DFT results

We ran r2SCAN meta-GGA on Ti3CN2 (Immm) and found that its density of states within about 0.4 eV of the Fermi energy is 0.325 states/eV per atom.
When a neutral single vacancy in simple cubic germanium (Pm-3m) (calculated in a cell of 32 atoms) is calculated with DFT (PBE), the density of states within about 0.4 eV of the Fermi energy is 0.446 states/eV per atom.
When PdTeSe (P213) is calculated with DFT (PBE), the density of states within about 0.4 eV of the Fermi energy is 0.556 states/eV per atom.
When PtCoSi2 (Pmc21) is calculated with DFT-LDA, the density of states within about 0.4 eV of the Fermi energy is 0.248 states/eV per atom.
When V2W2ScHf (Imm2) is calculated with r2SCAN meta-GGA, the density of states within about 0.4 eV of the Fermi energy is 1.524 states/eV per atom.
We ran optB88-vdW on Al2Nb3TiC2 (P3m1) and found that its density of states within about 0.4 eV of the Fermi energy is 0.372 states/eV per atom.
When an As substitutional on S (site 1 of 7) in Mo2Ta2S7Te (Cm) (x_As = 14.3%) is calculated with PBE+D3(BJ), the density of states within about 0.4 eV of the Fermi energy is 0.489 states/eV per atom.
When VSi2 (P3112) is calculated with WC, the density of states within about 0.4 eV of the Fermi energy is 0.462 states/eV per atom.